Computed values

TiNbMoAl [P4mm], (110) surface, 9.2 Å film by v2-sregTM => work function 4.74 eV
hexagonal ZnTiO3, Y_Ti, site fraction 1/8 by GGA-PBEsol => substitution energy 2.05 eV
Nb3Mo [Fmmm] by SG4 => density of states within about 0.4 eV of the Fermi level 1.061 states/eV per atom
CoPt2Si3 [P2_1/m] by rSCAN (remark: doubtful: it includes the strain energy of another functional's geometry) => formation energy -0.50 eV per atom
Ag4Zn(001) [C2/m], thickness t = 9.0 Å by HSE => work function 3.96 eV
CrNi2(001) [I4/mmm], thickness t = 16.0 Å by HISS (remark: doubtful: it includes the strain energy of another functional's geometry) => surface energy 2.10 J/m²
AgInZrTe3(010) [P2_1/m], thickness t = 4.1 Å by GGA-PBEsol => electron affinity 4.39 eV
HfNb2Se6 [C2/m], two-dimensional structure, 2 ML by rVV10 => density of states within about 0.2 eV of the Fermi level 0.615 states/eV per atom
CsBr2 [I4/mmm], (110) surface, 6.9 Å film by MS1 (remark: doubtful: it includes the strain energy of another functional's geometry) => surface energy 0.07 J/m²
TlMnSbI6 [P312] by HSE => lattice constant a 7.650 Å, lattice constant c 7.771 Å, density 4.817 g/cm³, mean distance to the nearest neighbour 3.004 Å, shortest distance between two atoms 2.924 Å
YScGa2N4 [P2/m], neutral V_Sc, 32-atom supercell, referenced to the pure elements by MS-B86bl (remark: doubtful: it includes the strain energy of another functional's geometry) => formation energy 8.35 eV
In6AlP6Sb [R3m], neutral Al_P (site 5 of 6), 42-atom supercell, referenced to the pure elements by GGA-PBEsol (remark: doubtful: it relaxed to a cell whose proportions differ from the given one's by over 8%) => formation energy 2.46 eV